First-principles data

Q: What does PET-OMat-S (machine-learned potential) give for WMoN2 (P-3m1) (+3% biaxial strain in the (0001) plane)?
A: The strain-induced change in total energy is 34.41 meV per atom and the average in-plane stress (tensile positive) is 16.84 GPa.

Q: What does PET-OMat-S (machine-learned potential) give for InAl7N8 (Cm) (+0.8% uniaxial strain along [100])?
A: The strain-induced change in total energy is 0.646 meV per atom and the σ_uniaxial (tensile > 0) is 2.283 GPa.

Q: What does bond-order (force field) give for zinc-blende GaAs (F-43m) (+0.75% biaxial strain in the (110) plane)?
A: The strain-induced change in total energy is 1.173 meV per atom and the average in-plane stress (tensile positive) is 1.096 GPa.

Q: What does PET-OMAD-S (machine-learned potential) give for ZrPtGe2 (Pmn21) (+4.5% shear strain between [010] and [100])?
A: The strain-induced change in total energy is 7.578 meV per atom and the stress in shear is 3.128 GPa.

Task: estimate the PET-OMat-S (machine-learned potential) result for perovskite CaHfO3 ((100) biaxial strain, ε = +0.5%).
Answer: strain-induced change in total energy 0.613 meV per atom and average in-plane stress (tensile positive) 1.492 GPa

Task: estimate the PET-OMat-S (machine-learned potential) result for HfTi3O8 (Cmmm) (+1.5% biaxial strain in the (010) plane).
Answer: strain-induced change in total energy 8.764 meV per atom and average in-plane stress (tensile positive) 8.088 GPa

Task: estimate the PET-OMat-S (machine-learned potential) result for TiTaAlC (P-3m1, no. 164) ((0001) biaxial strain, ε = -3%).
Answer: strain-induced change in total energy 29.32 meV per atom and average in-plane stress (tensile positive) -11.82 GPa

Task: estimate the PW91 result for AlBN2 (Cm, no. 8) ((001) biaxial strain, ε = -0.5%).
Answer: strain-induced change in total energy 0.724 meV per atom and average in-plane stress (tensile positive) -2.662 GPa

Task: estimate the GGA-PBE result for SiO2 (Ima2, no. 46) (under +4.5% shear between [001] and [100]).
Answer: strain-induced change in total energy 2.237 meV per atom and stress in shear 0.842 GPa

Task: estimate the Tersoff (force field) result for Ge9Si7 (P3m1) (+0.5% biaxial strain in the (10-10) plane).
Answer: strain-induced change in total energy 0.593 meV per atom and average in-plane stress (tensile positive) 0.891 GPa

Q: What does r²SCAN give for Na4Ag4SeSTe2 (I4mm) (+3.6% biaxial strain in the (001) plane)?
A: The strain-induced change in total energy is 9.270 meV per atom and the average in-plane stress (tensile positive) is 1.637 GPa.

Task: estimate the MACE-MPA-0 (machine-learned potential) result for Ni5S8 (C2/m, no. 12) ((001) biaxial strain, ε = -1%).
Answer: strain-induced change in total energy 1.278 meV per atom and average in-plane stress (tensile positive) -1.310 GPa

Task: estimate the SevenNet-0 (machine-learned potential) result for ScInN2 (P4/mmm, no. 123) (uniaxially strained by +3% along [001], zero transverse strain).
Answer: strain-induced change in total energy 9.426 meV per atom and σ_uniaxial (tensile > 0) 7.846 GPa

Q: What does PET-MAD-S 1.6 (machine-learned potential) give for Ti3Cr3S (Cm) (+2.4% biaxial strain in the (010) plane, other dimensions held)?
A: The strain-induced change in total energy is 15.90 meV per atom and the average in-plane stress (tensile positive) is 7.179 GPa.

Q: What does r²SCAN give for Sn2Si7C (P1, no. 1) ((001) biaxial strain, ε = -2.4%)?
A: The strain-induced change in total energy is 13.56 meV per atom and the average in-plane stress (tensile positive) is -4.502 GPa.

Task: estimate the PET-OMat-S (machine-learned potential) result for Na2LiCo3O6 (C2/m, no. 12) ((001)-plane biaxial strain: +3%, cell clamped out of plane).
Answer: strain-induced change in total energy 15.75 meV per atom and average in-plane stress (tensile positive) 8.513 GPa